compound & space group & system & theory & remark & result \\
\hline
second intermediate in the aqueous cleavage of the Si-Si bond of Si(SiH3)(OH)2-SiH3 (a cluster model of silicon) by water & - & 6 further explicit waters, in pure water, associative path; at this point: with the bond broken and a new group on the center & B3LYP-D4/C-PCM & - & length of the Si–Si bond to the leaving group 4.281 Å \\
non-crystalline Ga-Zn oxide of metal composition Ga:Zn = 1:1 & - & O atom (neighbours Ga at 1.84 Å (which has 4 O), Ga at 1.87 Å (4 O), Zn at 1.95 Å (4 O)), no defects, quench #2, broadening = 1 eV, energy calibrated to expt. ZnO peak & r2SCAN with half a core hole & not checked against measurements; a learned potential made the glass & O K-edge absorption cross section at the 1st of 3 peaks 1.09 Mb; O K-edge XAS intensity at the top of peak 2 of 3 (as a cross section) 1.11 Mb; σ_abs at the 3rd of 3 O K-edge peaks 1.12 Mb \\
gas-phase ion-pair formation e⁻ + Hf(MeCp)Me → Hf(MeCp)⁺ + CH3⁻ + e⁻ & - & - & CCSD(T)//ωB97X-D3(BJ) & not checked against measurements; a ground state's spin is unsure & thermodynamic threshold (T = 0 K) 8.95 eV \\
Pt/Rh(111) (single adatom, 1.5% biaxial tensile strain) & - & - & r2SCAN+rVV10 & not checked against measurements; the slab's magnetism may be an artefact & activation energy for adatom hopping along the easiest direction 0.192 eV \\
α-cristobalite SiO2(101) surface with 4.9 single silanol groups per nm² & - & band of the Si-O stretch of OH bonded to Si (mixed with the motion of the slab's own bonds; 2 modes per cell) at the reacting site after the step O-MoCl4* + SiH4 → O-MoHCl3* + SiH3Cl (earlier: MoCl5 binds at O-H and loses Cl as HCl), lateral cell size 1.6 nm² & r2SCAN+rVV10 & noisy force constants; the product may have lower forms & longitudinal interatomic force constant (Cartesian IFC) of the bond 27.5 eV/Å²; assigned motion's contribution to the vibrational band 77 % \\
the gas-phase protolysis MoOCl4 + PH3 → MoO(PH2)Cl3 + HCl & - & - & r2SCAN-D4//ωB97X-D3(BJ) & the same calculation in ωB97M-V missed its lab check on activation energies & Δ‡H at 298 K (singlet PES, referenced to separated reactants) 53.8 kJ mol⁻¹ \\
Si(100)-p(2×2) + 13.5 I/nm², adsorbed on the bare buckled-dimer surface & - & lateral cell area of 1.18 nm² & HSE06//r2SCAN+rVV10 & a rebuilt layer, which a real surface needn't reach; r2SCAN+rVV10 missed its lab check on level shifts & valence band edge of the top half of the slab, referenced to the vacuum level -5.69 eV; lowest unoccupied eigenvalue of the upper half of the slab, aligned to the vacuum level -4.61 eV \\
gas-phase dissociation AsMe2(SiMe3) → AsMe2 + SiMe3 & - & - & PBE0-D3(BJ)//ωB97X-D3(BJ) & not checked against measurements & BDE at 0 K 2.77 eV \\
substitutional titanium (Ti_Al) with additional hydrogen near the a-Al2O3/a-InGaZnO4 heterointerface & - & within non-crystalline Al2O3, 1.3 Å from interface no. 1 & HISS & one site in one model; shallow levels aren't counted; the passivant doesn't stay bonded at the defect; its depth differs with its charge & stable charge state q at EF = EV (amorphous InGaZnO4) 2 e; stable charge state with the Fermi level at the conduction band minimum of a-InGaZnO4 1 e \\
reaction Co(acac)3* → Co(acac)2* + acac* on Si-terminated CoSi2(111) precovered with 4.0 Si per nm² & - & 1.49 nm² cell, acac: acetylacetonate & r2SCAN+rVV10//rev-vdW-DF2 & the same calculation in rev-vdW-DF2 missed its lab check on clean surfaces' barriers; DFT didn't follow the whole path; it binds differently on the clean surface; the clean surface's cell may differ in width; the clean surface's value is doubtful & change in transition-state energy from the clean surface, with both energies relative to the gas -0.93 eV \\
Mo(110)-(2×1) with 0.5 ML of O in threefold hollow sites & - & surface O atom (bonded to 3 Mo, and to W of the adsorbate; level with the adsorbate-free surface's top heavy atom; one of 2 alike) beside reacted WCl5 (split into Cl4W (on Mo and O) and Cl (on Mo)), surface concentration Γ = 0.89 nm⁻² & r2SCAN on r2SCAN+rVV10 geometries & other products may be lower & net Bader charge of the oxygen atom in the ground state -1.17 e; atoms-in-molecules (AIM) charge on O with the core vacancy present and its charge counted -0.80 e; range of initial-state O 1s core-level shifts among like atoms (max − min) 0.28 eV \\
arsenic on the indium site near the HfO2/InAs(001) interface (In-terminated InAs) & - & 6.7 Å into the InAs from interface 2, the lower cation-terminated (001) face of InAs against HfO2, at a site bonded to 4 As & HSE06 & one site in one model & total spin magnetic moment (q = +1) 1 μB; nearest-neighbor distance of the As atom, to As, charge state +1 2.549 Å; IAO charge of the As atom, charge state +1 0.26 e; highest Hirshfeld atomic spin density, on As, q = +1 0.15 μB \\
H-terminated Si0.5Ge0.5(100)-(2×1) with one H per dimer atom & - & etch step (*GeH)(*Si)2SiH + HF(g) → (*Si)2SiHF + *GeH2 (HF breaking the Si-Ge dimer bond), attack on the 2.46 Å bond of Si, initial distances to H, Si, Si and Ge of 1.49, 2.35, 2.36 and 2.46 Å respectively, 1.22 nm² slab cell & rev-vdW-DF2//r2SCAN+rVV10 & not checked against measurements; one random arrangement of the alloy & E_ads of the reactant (negative if bound) -0.21 eV \\
atomic Br adsorbed on Si-terminated NbSi2(10-12) precovered with 6.5 Br per nm² & - & 1.53 nm² cell & RPBE//rev-vdW-DF2 & the same calculation in rev-vdW-DF2 missed its lab check on clean surfaces; the surface itself rearranges & adsorption energy E_ads (negative = bound) -1.68 eV; ΔE_ads relative to the clean surface (positive = weaker adsorption) 1.05 eV \\
Ga-doped MgZnO2 (Pmc2₁) with 3.12% of the Zn sites replaced by Ga (6.6×10²⁰ cm⁻³) & - & ordered alloy, periodic dopants in charge state q = 0, undoped lattice parameters from r2SCAN, w/o SOC & TASK on r2SCAN geometries & the same calculation in HSE06 missed its lab check & increase in the optical gap ΔEg,opt (undoped host, rigid bands, equal electron density) 0.695 eV; m*_opt (undoped host, rigid bands, same electron concentration) 0.459 m₀; unscreened plasmon energy of the undoped host at matched electron density in the rigid-band approximation (RBA) 1.41 eV \\
clean (0001) surface of ruthenium & - & band of the rock of CH3 bonded to Si (mixed with the rock of CH3 bonded to Ru and Si; the lower in wavenumber of 2 such; one mode per cell) at the reacting site before the step SiMe3* → SiMe2* + Me* (earlier: SiMe3(NMe2) dissociates at its bond to NMe2), lateral cell size 1.0 nm² & PBEsol & such values missed their lab check in r2SCAN+rVV10 & ν̃_harm 683 cm⁻¹ \\
2H-AlN & - & substitutional Au on the Al site (Au_Al), total spin moment of 2 μB in the 0 charge state and 1 μB in the -1 charge state & HISS & such values missed their lab check & E(q = 0, Req of q = -1) − E(q = 0, Req of q = 0) 0.57 eV; Huang-Rhys parameter for charge state 0, from the relaxed geometry of charge state -1 15; effective mode energy in charge state 0, one-dimensional 0/-1 configuration coordinate 28 meV; E(q = -1, Req of q = 0) − E(q = -1, Req of q = -1) 0.60 eV; Huang-Rhys parameter for charge state -1, from the relaxed geometry of charge state 0 16; effective mode energy in charge state -1, one-dimensional 0/-1 configuration coordinate 29 meV \\
AlGa3P4 & #215 & N interstitial (N_i), chemically ordered alloy & r²SCAN & the spin is unsure; a lower state may be missing & unpaired-spin count for q = +2 1; unpaired-spin count for q = 0 1; unpaired-spin count for q = -1 0.0; N local moment for q = +2 (PAW sphere) 0.28 μB; N local moment for q = 0 (PAW sphere) 0.08 μB \\
aqueous-phase hydrolysis of the Al-N linkage by H3O⁺ in the Al(OH)F(H2O)-NHAl(OH)2(H2O) cluster representing AlN & - & hydrolytic pathway, 1 M etchant, 3 added explicit waters & ωB97M-V/C-PCM//B3LYP-D4 & this method missed its lab check; includes the metal's uptake of water; the metal may hold too few waters; forms with a further bridge, which can be much lower, were left out & Gibbs free energy of the reactant complex relative to the separated reactants at 25 °C -56.2 kJ mol⁻¹; Gibbs energy of the transition state relative to the separated reactants (Al-N breaking and H transfer, 25 °C) 24.7 kJ mol⁻¹; Gibbs free energy of the product complex relative to the separated reactants at 25 °C -110.0 kJ mol⁻¹ \\
TaSi2 & #180 & P interstitial (P_i), PH3 and H2 partial pressures of 1 bar each, compound formation neglected & r2SCAN+rVV10 on rescaled r2SCAN geometries & not checked against measurements & log₁₀ solubility of P (P/host atomic ratio) at 100 °C -52.5; log₁₀ solubility of P (P/host atomic ratio) at 400 °C -29.1; log₁₀ solubility of P (P/host atomic ratio) at 800 °C -18.0 \\
CaF2 & Fm-3m & Br migration by the interstitial mechanism, path: the lowest for long-range travel within one plane, charge -1 & r²SCAN & a rival form or path lies close; it may have changed its form; not checked against measurements & migration energy Em at ΔV/V0 = -1.5% (hydrostatic) 0.253 eV; migration energy Em at ΔV/V0 = +1.5% (hydrostatic) 0.349 eV; Em at -2% biaxial (001) in-plane strain, most favourable orientation 0.117 eV; minimum hopping barrier among orientations at ε = -1% under uniaxial stress σ ∥ [110] 0.296 eV \\
the aqueous cleavage of the Si-N bond of Si(CH3)2(NH2)-NHSiH3 (a cluster model of SiCN) by HF2⁻ with NH4⁺ & - & 3 further explicit waters, etchant at 1 mol/L, its parts already together, associative path & ωB97M-V/SMD//B3LYP-D4 & this method missed its lab check; the change with temperature is unreliable; probably overstates the barrier, as another protonated group would leave first; ωB97M-V's Si-N barriers are far below those from measured etch rates & ΔG‡(80 °C, largest rise from reactants or any earlier minimum) 38.6 kJ mol⁻¹; decadic logarithm of the Eyring–Polanyi rate per bond in s⁻¹ at 80 °C with the pre-formed etchant complex at 1 mol dm⁻³ 7.2 \\
amorphous multicomponent oxide with In, Ga and Zn cations in a mole ratio of 2:1:2 & - & O atom (bonded to 2 In and 1 Ga; 3.48 Å from the defect) at interstitial H (charge -1; as a hydroxyl; nearest metals Zn at 2.3 Å, Zn at 2.4 Å, In at 2.4 Å, Zn at 2.5 Å and Ga at 3.3 Å) & LAK on r2SCAN geometries & such values missed their lab check; a learned potential made the glass; it may ionize in a larger cell; metals trap two of the electrons, and in HSE06 such forms are almost never as stable as charge +1 & ¹⁷O C_Q 4.88 MHz \\
hexagonal wurtzite AlN(0001) slab between the Ti-terminated (111) surfaces of two TiN electrodes shorted together & - & 8 cation planes thick, rock-salt TiN strained to fit the film, abrupt single-domain model, with 1 N added for each outermost cation at its top interface, polarized toward the top interface & HSE06 band edges on the r2SCAN+rVV10 line-up & this method missed its lab check & electron barrier height for polarization directed away from the interface 2.28 eV; n-type SBH (polarization into the interface) 3.19 eV; hole Schottky barrier height with polarization pointing away from the interface 3.41 eV; hole Schottky barrier height with polarization pointing toward the interface 2.50 eV \\